First-principles data

* (101) face of alpha-cristobalite (SiO2) bearing 4.9 silicon-bonded CH3 groups per square nanometer, Ru atom (in O4Ru; bonded to 4 O) of reacted RuO4 (turned into CH3O4Ru (with CH3 from the slab, on Si)), θ = 0.61 nm⁻²: r2SCAN ΔSCF on r2SCAN+rVV10 geometries (remark: not checked against measurements; other products may be lower; less sure for a transition metal in a compound) Ru 3d5/2 BE shift, initial-state part (reference: Ru bonded to 4 O in gas-phase RuO4) -3.04 eV
* 4H-silicon carbide (No. 186), Cl at the C position (ClC), 4H, on C(h), q = 0, 2S = 1, n_def = 1 × 10^20 cm^-3, directional average: PBEsol (partly with r2SCAN force constants) + T-matrix and Boltzmann transport (remark: the same calculation in r2SCAN missed its lab check; leaves out scattering by the defect's spin or reorientation; from a small supercell, whose images affect the defect strongly) lattice thermal conductivity (T = 300 K, boundary mean free path Λb = 20 nm) 22.9 W/(m·K), lattice thermal conductivity (T = 300 K, boundary mean free path Λb = 100 nm) 45.8 W/(m·K), lattice thermal conductivity (T = 300 K, boundary mean free path Λb = 1000 nm) 85.8 W/(m·K)
* reaction Rh(MeCp)(chd)* → Rh(chd)* + (MeCp)* on Rh(111) precovered with 1.3 (MeCp) per nm², 1.57 nm² cell, chd: 1,3-cyclohexadiene: harmonic transition-state theory on r2SCAN+rVV10//rev-vdW-DF2 (remark: the same calculation in rev-vdW-DF2 missed its lab check on clean surfaces' barriers; any barrier to entering the layer is left out; the saddle is mainly another motion than the bond's breaking; the slab's lower magnetic state isn't used; may be too fast, as any rise to the separated fragments isn't counted) log₁₀ of the reaction probability per gas-surface collision at 300 °C, without blocking by the layer 0.0
* single zinc adatom on the clean (001) face of tetragonal W2N isostructural with β-Mo2N: RPBE (remark: the same calculation in r2SCAN+rVV10 missed its lab check on metal adatoms; the surface is metastable, as it has a lower form) adsorption energy relative to the free atom (negative = bound) -1.073 eV